Calculated properties

| Compound | Space group | Case | Method | Remark | Result |
|---|---|---|---|---|---|
| CuNaO | P4/mmm, tetragonal | - | PBEsol | - | energy of formation -0.91 eV/atom |
| germanium selenide | - | 2D form | PET-OMat-S (machine-learned potential) | - | mean in-plane Young's modulus of the sheet 25.22 N/m |
| SnSi2O6 | C2 | - | WC | - | energy of formation -2.28 eV/atom |
| Fe2MnNi | P2/m | - | LDA | doubtful | volume 9.9 Å³/atom |
| lithium arsenide | P6/mmm, hexagonal | - | PBE | doubtful | mean electron mass 0.39 m_e |
| TiTaRu2 | P4/mmm | on the lattice of TiWRu2 | PBE | - | density of states within about 0.2 eV of the Fermi level 0.787 states/eV per atom; mean Fermi velocity 4.104 10⁵ m/s |
| WHfN | Cmmm, orthorhombic | - | PBEsol | - | density of states within about 0.2 eV of the Fermi level 0.650 states/eV per atom |
| Li6NBr3 | I4/m, tetragonal | -4.5% strain along [100], no Poisson relaxation | HSE06@PBE | - | calculated band gap 3.47 eV |
| Ti2CO2 | I-4m2 | at 9 GPa | PBEsol | - | volume 11.2 Å³/atom |
| Al3Ni3Zr2Hf | Amm2, orthorhombic | (001) plane strained biaxially by +1.5% | PBE | - | density of states within about 0.2 eV of the Fermi level 0.527 states/eV per atom; energy relative to the unstrained cell 4.625 meV/atom; mean in-plane stress, positive in tension 3.128 GPa |
| AlGa5As6 | R3, rhombohedral | (0001) plane strained biaxially by +3.6% | PBEsol | - | volume 24.0 Å³/atom |
| B2 ZnAu | - | (001) plane strained biaxially by +2% | PBE | doubtful | energy relative to the unstrained cell -1.154 meV/atom |